tetragonal RhIrW₂ [P4/mmm] by DFT (r2SCAN) => volume 14.8 Å³ per atom
tetragonal Ni₂ZrB₂ [I4/mmm] by SevenNet-l3i5 (machine-learned potential) => single-crystal elastic constant C44 105.2 GPa, Poisson's ratio νH in the Hill approximation 0.300, longitudinal sound speed in the polycrystalline material 6.903 km s⁻¹, polycrystalline shear wave velocity 3.689 km s⁻¹, elastic-constant Debye temperature TD 559.2 K